a free-standing (101) film of 8 cation layers cut from polar orthorhombic (Pca21) Hf0.5Zr0.5O2, polar axis c, Hf and Zr in alternate planes, with 1 × (O replaced by N on the positive face and O replaced by F on the negative face) per 37 Å² cell; one-shot HSE06 on r2SCAN+rVV10 orbitals and geometries (remark: not checked against measurements; the bare film is only metastable); energy change from the bare film (per pair of charges put on the faces, taking up HF and NH3 and giving off H2O, negative if favorable) -0.374 eV; ΔIP vs. bare film (bulk VBM reference, mean of both surfaces) 0.46 eV
a free-standing (001) film of 6 cation layers cut from antipolar orthorhombic (Pbca) HfO2, indexed on a 10.0 × 5.2 × 5.0 Å cell, with 2 × (O replaced by NH) on each face per 52 Å² cell; one-shot HSE06 on r2SCAN+rVV10 orbitals and geometries (remark: not checked against measurements; the bare film is only metastable); formation energy per NH replacing one O of the pristine slab, using NH3 and producing H2O (negative if favorable) 0.578 eV